Simulation summary

We ran DFT-PBE on rhombohedral ordered Sn0.5Ge0.5(11-20) surface [R-3m] (4.4-Å-thick slab passivated with hydrogen) and found that its EA is 3.61 eV.
When wurtzite aluminium arsenide(10-10) surface [P6_3mc] (14.0 Å thick layer) is calculated with HSE06@PBE, the EA is 3.54 eV. Measurements on AlAs (F-43m) find an electron affinity of 3.5 eV (300 K).
We ran HSE06@PBE on a (0 0 1)-oriented surface of monoclinic yttrium orthoniobate (YNbO4) [P2/c] (10.6 Å thick layer) and found that its EA is 2.88 eV.
We ran PBEsol+D3 on monoclinic CdSe2O5(0 0 1) surface [C2/c] (13.1 Å thick layer) and found that its EA is 3.55 eV.
When the (110) surface of chalcopyrite ZnGeP2 [I-42d] (7.8 Å film) is calculated with DFT-PBE, the EA is 4.61 eV. In the lab, ZnGeP2 (I-42d) shows an electron affinity of 3.58 eV.
When the (001) surface of Ta3N5 [Cmcm] (15.4 Å film) is calculated with DFT-PBEsol, the EA is 3.59 eV.
When cubic Ba2AgSb(1 1 0) surface [Fm-3m] (11.6 Å thick layer) is calculated with DFT-r2SCAN, the EA is 2.52 eV.
When a freestanding sheet of rhombohedral antimony(III) sulfide (Sb2S3) [R-3m] (2-layer stack) is calculated with optB88-vdW, the EA is 5.64 eV.
We ran r2SCAN+rVV10 on a sheet of Ge2SSe [Pmc21] (3 layers) (remark: doubtful) and found that its EA is 3.48 eV.
We ran r2SCAN+D3(BJ) on a freestanding sheet of matlockite-type bismuthyl iodide (2-layer stack) and found that its EA is 4.66 eV.
When the (11-20) surface of Pb2SSe [R-3m] (8.6 Å film) is calculated with r2SCAN+rVV10, the EA is 3.40 eV.
When corundum-type indium sesquioxide(0001) surface (14.6 Å thick layer) is calculated with revPBE+D3(BJ), the EA is 4.97 eV. Experimentally, In2O3 (Ia-3) has an electron affinity of 4.45 eV.
We ran DFT-PBE on orthorhombic BiTaTe4(1 0 0) surface [Pmn2_1] (5.8 Å thick layer) and found that its EA is 4.42 eV.
When monoclinic GeSi2N4(0 1 0) surface [P2_1/m] (7.4 Å thick layer) is calculated with PBEsol+D3, the EA is 4.76 eV.
When trigonal AlBN2(11-20) surface [P3m1] (4.3 Å thick layer) is calculated with DFT-PBEsol, the EA is 3.14 eV.
We ran DFT-PBE on tetragonal ordered Zr0.5Ti0.5O2(1 0 0) surface [I-4m2] (5.9 Å thick layer) and found that its EA is 4.06 eV.
We ran r2SCAN+D4 on a freestanding sheet of rhombohedral Sb2SeTe2 [R3m] (2-layer stack) (remark: doubtful) and found that its EA is 4.38 eV.
We ran rSCAN on a sheet of 1T-HfSe2 [P-3m1] (1 layer) and found that its EA is 5.02 eV.
We ran DFT-PBEsol on the (11-20) surface of CuPt-ordered InGaSb2 [R3m] (4.5 Å film) and found that its EA is 3.83 eV.
When zinc-blende gallium mononitride(1 1 0) surface [F-43m] (8.0 Å thick layer) is calculated with DFT-r2SCAN, the EA is 4.22 eV. Experimentally, GaN (P63mc) has an electron affinity of 4.11 eV (n-type).
We ran DFT (LDA) on rhombohedral ordered Ge0.75Si0.25(11-20) surface [R3m] (11.8-Å-thick slab passivated with hydrogen) and found that its EA is 3.66 eV.
When a (1 1 0)-oriented surface of cubic caesium hexafluorosilicate (Cs2SiF6) [Fm-3m] (6.3 Å thick layer) is calculated with DFT-PBEsol, the EA is 1.35 eV.
We ran r2SCAN+rVV10 on a freestanding sheet of ordered Sn0.5Ge0.5Se0.75S0.25 (remark: doubtful) and found that its EA is 3.81 eV.
When trigonal Li2SnN2(11-20) surface [P-3m1] (9.8 Å thick layer) is calculated with revPBE+D3(BJ), the EA is 3.40 eV.